DFT results

Within r²SCAN, the B$_\text{Si}$ defect in silicon carbodiimide nitride (Aea2, #41) is found to have a B dopant offset from the lattice site at q = 0 of 0.70 Å.